transition-state theory on PBEsol with r2SCAN+rVV10's prefactor predicts that Ni adatom at a close-packed Au(100) step (remark: the same calculation in r2SCAN+rVV10 missed its lab check on barriers; the prefactor is assumed, and may be tenfold off) has a step-edge exchange rate per path for adatom descent at 25 °C of 8.8e+06 s⁻¹, a step-edge exchange rate per path for adatom descent at 100 °C of 1.2e+08 s⁻¹, a step-edge exchange rate per path for adatom descent at 250 °C of 2.5e+09 s⁻¹ and a step-edge exchange rate per path for adatom descent at 400 °C of 1.3e+10 s⁻¹.